{"compound": "4H-silicon carbide", "system": "Cl–B defect pair (Cl_C–B_C), 4H polytype, charge +1, spin 1/2, on the hexagonal site of C and the quasi-cubic site of C, about Cs symmetry, nucleus: Si with 3 C at 1.83 to 1.84 Å, 1 Cl at 2.49 Å and 3 Si at 2.61 to 2.62 Å, with the most spin", "method": "hybrid DFT (HSE06)", "remark": "the isotropic part lacks core polarization", "smallest-magnitude principal value of the ²⁹Si hyperfine tensor [MHz]": -116, "median-magnitude eigenvalue of A(²⁹Si) [MHz]": -117, "²⁹Si principal hyperfine coupling constant of largest magnitude [MHz]": -261}